Computed values

Formula & Space group & System & Theory & Result \\
\hline
monoclinic Ga$_2$CaO$_4$ & - & H$_{\mathrm{i}}$ & DD-RSH-CAM & (+1/-1) level relative to the valence band maximum 5.58 eV; (+1/-1) level's depth below the conduction band minimum 1.23 eV \\
Sr3Sn2O7 & I4/mmm & (001) surface, ending in O over Sr, from the bulk band edges & hybrid DFT (HSE06) & IP 5.45 eV \\